First-principles data

* hydroxylated monoclinic HfO$_{2}$($\bar{1}$11) surface (2.3 terminal OH/nm², 2.3 bridging OH/nm²), Nb atom (bonded to 5 Cl, and to O of the surface) of intact adsorbed NbCl5, coverage = 0.76/nm2: PBEsol ΔSCF on r²SCAN+rVV10 geometries (remark: not checked against measurements; a bond of the surface opens; less sure, as electrons probably drifted into a level that the hole pulls down; less sure for a transition metal in a compound) core-level Nb 3d5/2 binding-energy shift (relative to Nb bonded to 5 Cl in gaseous NbCl5) -2.02 eV
* NiSi(010) (clean surface, Pnma indexing, b = shortest axis), Nb atom (in Cl3Nb; bonded to 3 Cl, and to 4 Si and 4 Ni of the surface) of reacted NbCl5 (split into Cl3Nb (on Ni and Si), Cl (on Si) and Cl (on Ni and Si)), coverage = 0.89/nm2: RPBE ΔSCF on r²SCAN+rVV10 geometries (remark: not checked against measurements; the thin slab distorts; the surface is metastable, as it has a lower form; other products may be lower; less sure for a transition metal in a compound) core-level Nb 3d5/2 binding-energy shift (relative to Nb bonded to 5 Cl in gaseous NbCl5, after adding the adsorbate-free surface's work function) -6.19 eV